Calculated properties

FeKS$_2$ (C2/c) by r2SCAN meta-GGA => net moment 0.00 μB per atom
B$_2$BaF$_2$O$_3$ (P31m) by r2SCAN, of the electrons alone, at long wavelengths => refractive index 1.651, birefringence 0.003
TlI2 (P-1) by r2SCAN+rVV10 => density 6.12 g/cm³, energy above competing phases 44 meV/atom, cohesive energy 2.21 eV/atom
AgCsS$_3$Zr (Cmcm) by r2SCAN meta-GGA => energy of formation -1.36 eV per atom